crystal & case & theory & remark & ΔZPE of adsorption prior to reaction [eV] \\
\hline
(101) surface of α-cristobalite SiO$_{2}$ with 4.9 Q³ silanols per nm² & reaction Mg-O-H* + Zr(NMe2)4 → Mg-O-Zr(NMe2)3* + HNMe2 (next cycle's ligand exchange; following O-H* + MgCp2 → O-Mg(C5H5)* + CpH and then O-Mg(C5H5)* + H2O → O-Mg(OH)* + CpH; the grafted Mg is bonded to two O and one OH of the surface), periodic cell with a 1.63 nm² cross section & r²SCAN+rVV10 & includes a rearrangement of the surface; the starting surface has a lower form & 0.04 \\